Q: What does r2SCAN+U give for Sr2Mn3(HPO4)2(PO4)2 (No. 14)?
A: The CBM effective mass is 0.53 m0.

Q: What does r2SCAN+rVV10 give for SrN2I2 (C2/m)?
A: The CBM effective mass is 0.84 m0.